First-principles data

compound; space group; case; method; result
Ba3SrCa4Sn4; Pm, No. 6; -; DFT (r2SCAN); "hole mass (harmonic mean over directions) 0.432 m_e; energy of mixing from BaCaSn and SrCaSn in the Pnma structure 2.862 meV/atom"
Ta3Mo; Fm-3m, No. 225; neutral Ta vacancy defect (next to 4 Mo and 4 Ta), 32-atom cell; DFT (r2SCAN); "mean outward shift of the defect site's first shell of neighbours -0.135 Å; largest shift of a host atom 0.223 Å"
VWPd4; P4/mmm; (101) surface, 10.6 Å film; N12; net moment 0.07 μB per atom
CuAl2-type FeGe2 (100); -; 5.8 Å film; hybrid DFT (HSE06); largest spin moment on one atom 2.714 μB